We ran ensemble Monte Carlo (on r2SCAN's valleys corrected by HSE06) on SnSrO2 (space group Pmmn, orthorhombic) (remark: with the atoms held under strain) and found that its electron mobility along the field by Monte Carlo is 69 cm²/(V s), its mean energy of electrons at 300 kV/cm is 0.075 eV, its mean velocity of electrons over their first 50 nm at 300 kV/cm is 1.177 10⁷ cm/s and its drift velocity of electrons at 300 kV/cm is 1.20 10⁷ cm/s.
When HfSrP2 (space group I-42d, tetragonal) (bands: hse06, direction: fastest, kelvin: 300, field: 100, length: 50) is calculated with ensemble Monte Carlo (on r2SCAN's valleys corrected by HSE06) (remark: with imaginary phonons left out), the electron mobility along the field by Monte Carlo is 34 cm²/(V s).
We ran ensemble Monte Carlo (on r2SCAN's valleys corrected by HSE06, with an input set by hand) on CdMgSi2P4 (space group I-4, tetragonal) (bands: hse06, direction: fastest, kelvin: 300, field: 100, length: 50, height: 0.19) (remark: with an input chosen by hand) and found that its electron mobility along the field by Monte Carlo is 530 cm²/(V s).
We ran ensemble Monte Carlo (on r2SCAN's valleys corrected by HSE06) on Ba2In2O5 (space group Ima2) and found that its electron mobility along the field by Monte Carlo is 170 cm²/(V s), its mean energy of electrons at 20 kV/cm is 0.042 eV, its mean velocity of electrons over their first 50 nm at 20 kV/cm is 0.29 10⁷ cm/s and its drift velocity of electrons at 20 kV/cm is 0.31 10⁷ cm/s.
We ran ensemble Monte Carlo (on r2SCAN's valleys corrected by HSE06) on Cu2BeGeS4 (space group I-4) (bands: hse06, direction: fastest, kelvin: 300, field: 100, length: 50) and found that its electron mobility along the field by Monte Carlo is 190 cm²/(V s).
We ran ensemble Monte Carlo (on r2SCAN's valleys corrected by HSE06) on kesterite SnBeCu2S4 (bands: hse06, direction: fastest, kelvin: 300, field: 100, length: 50) and found that its electron mobility along the field by Monte Carlo is 690 cm²/(V s).
When Ga2CaSb2O7 (space group R32, rhombohedral) is calculated with ensemble Monte Carlo (on r2SCAN's valleys corrected by HSE06) (remark: with couplings borrowed from higher states), the electron mobility along the field by Monte Carlo is 13 cm²/(V s), the mean energy of electrons at 20 kV/cm is 0.039 eV, the mean velocity of electrons over their first 50 nm at 20 kV/cm is 0.03 10⁷ cm/s and the drift velocity of electrons at 20 kV/cm is 0.0252 10⁷ cm/s.
We ran ensemble Monte Carlo (on r2SCAN's valleys corrected by HSE06) on NbCuK2Se4 (space group Fddd, orthorhombic) and found that its electron mobility along the field by Monte Carlo is 10 cm²/(V s), its mean energy of electrons at 100 kV/cm is 0.047 eV, its mean velocity of electrons over their first 50 nm at 100 kV/cm is 0.09 10⁷ cm/s and its drift velocity of electrons at 100 kV/cm is 0.09 10⁷ cm/s.
When Zn4CdO5 (space group I-4m2, tetragonal) is calculated with ensemble Monte Carlo (on r2SCAN's valleys corrected by HSE06), the electron mobility along the field by Monte Carlo is 630 cm²/(V s) and the mean velocity of electrons over their first 50 nm at 300 kV/cm is 2.99 10⁷ cm/s.
We ran ensemble Monte Carlo (on r2SCAN's valleys corrected by HSE06, with an input set by hand) on Al2Cu2TeS3 (space group C2, monoclinic) (bands: hse06, direction: fastest, kelvin: 300, field: 100, length: 50, height: 0.1) (remark: with an input chosen by hand) and found that its electron mobility along the field by Monte Carlo is 600 cm²/(V s).
We ran ensemble Monte Carlo (on r2SCAN's valleys corrected by HSE06) on HfLi2N2 (space group P-3m1, trigonal) and found that its electron mobility along the field by Monte Carlo is 68 cm²/(V s), its mean energy of electrons at 300 kV/cm is 0.059 eV, its mean velocity of electrons over their first 50 nm at 300 kV/cm is 0.91 10⁷ cm/s and its drift velocity of electrons at 300 kV/cm is 0.93 10⁷ cm/s.
We ran ensemble Monte Carlo (on r2SCAN's valleys corrected by HSE06) on Cu2BaSe2 (space group I4/mmm, tetragonal) and found that its electron mobility along the field by Monte Carlo is 120 cm²/(V s) and its mean velocity of electrons over their first 50 nm at 100 kV/cm is 1.15 10⁷ cm/s.